{"compound": "amorphous oxide with a metal composition of In:Ga:Zn = 2:1:3", "system": "Ga atom (bonded to 4 O; 2.68 Å from the defect) at an O vacancy holding two H (charge +2; as one H on metal and a hydroxyl; the missing O was bonded to 1 Ga and 3 Zn; nearest metals Zn at 1.9 Å, Zn at 2.0 Å, Zn at 2.3 Å, Ga at 3.1 Å and Zn at 3.4 Å)", "method": "LAK on r2SCAN geometries", "remark": "such values missed their lab check; a learned potential made the glass", "quadrupole interaction constant C_Q of the ⁷¹Ga nucleus [MHz]": 11.5}
{"compound": "a single Cr adatom on monolayer 1T-ZrS2", "method": "HSE06//r2SCAN+rVV10", "remark": "the same calculation in r2SCAN+rVV10 missed its lab check on barriers; the program warned about an electronic state; may depend on the cell and k-mesh", "lowest-barrier direction's hop activation energy [eV]": 0.445}